Calculated properties

| formula | case | functional | remark | initial-state zinc 1s core-electron binding energy minus its mean value in the film without defects [eV] | initial-state contribution to the Zn 1s binding energy shift, referenced to the same atom with no defect present [eV] |
|---|---|---|---|---|---|
| amorphous phase of In-Ga-Zn-O with 1:3:6 cation stoichiometry | Zn atom (bonded to 4 O; 3.47 Å from the defect) (the lower in shift of 2 such) at an O vacancy holding one H (charge -1; as H on metal; the missing O was bonded to 1 Ga and 3 Zn; nearest metals Zn at 1.5 Å, Ga at 1.7 Å, Zn at 2.0 Å, Zn at 2.3 Å and Ga at 3.5 Å) | r2SCAN meta-GGA | not checked against measurements; a learned potential made the glass; metals trap two of the electrons, and in HSE06 such forms are almost never as stable as charge +1; without the cell's charged background, about 0.2 eV higher per unit of positive charge; with the core hole its sign may differ | -0.15 | -0.10 |